| Compound | Method | Remark | Angle of contact [°] |
|---|---|---|---|
| MoSi2(110) covered by Be(0001) | r2SCAN+rVV10 | - | 56 |
| CaWO4(001) covered by Sb(0001) | r2SCAN+rVV10 | this method failed a lab check: a work of adhesion's change between two substrates | 76 |
| baddeleyite-structured ZrO2(111) covered by Zn(0001) | r2SCAN+rVV10 | this method failed a lab check: a work of adhesion's change between two substrates | 104 |
| Au(001) on MoN-ended MoN(11−20) (δ-MoN structure) | r2SCAN+rVV10 | - | 26 |
| Al(111) on TaN(11−20) (ε-TaN structure) | r2SCAN+rVV10 | this method failed its lab check | 40 |
| Ni2Si(210) covered by TiN(001) | r2SCAN+rVV10 | - | 73 |
| Rh(111) on TiSi2(111) (C49 structure) | r2SCAN+rVV10 | this method failed its lab check | 42 |
| Au(001) on RuSi(110) (caesium chloride structure) | r2SCAN+rVV10 | - | 0 |